Computed values

1. rutile GeO2, pair made of nitrogen on the oxygen site and arsenic on the germanium site (NO–AsGe), charge +1, spin 1/2, about Cs symmetry, nucleus: Ge with 5 O at 1.85 to 1.94 Å and 1 N at 1.93 Å, 1.93 Å from the atom with the most spin: PBEsol on HSE06 geometries (remark: the isotropic part lacks core polarization) isotropic ⁷³Ge hyperfine coupling a 15.5 MHz, axial ⁷³Ge hyperfine coupling b (A∥ = a + 2b) 0.34 MHz
2. Ge-I, pair made of a substitutional silicon dopant and a substitutional nitrogen dopant (SiGe–NGe), at the measured lattice, charge 0, spin 1/2, about Cs symmetry, nucleus: Ge with 4 Ge at 2.44 to 2.45 Å, 2.44 Å from the atom with the most spin: DD-PBE0 on HSE06 geometries (remark: the isotropic part lacks core polarization) isotropic ⁷³Ge hyperfine coupling a -4.02 MHz, axial ⁷³Ge hyperfine coupling b (A∥ = a + 2b) -1.61 MHz
3. zinc-blende SiGe (space group F-43m), Fe on Si's site, an ordered alloy, charge -2, spin 2, about Td symmetry, nucleus: Ge with 4 Si at 2.39 to 2.40 Å, 9.92 Å from the atom with the most spin, mean of 12 alike: DFT-HSE06 (remark: the isotropic part lacks core polarization) isotropic ⁷³Ge hyperfine coupling a 1.14 MHz, axial ⁷³Ge hyperfine coupling b (A∥ = a + 2b) -0.06 MHz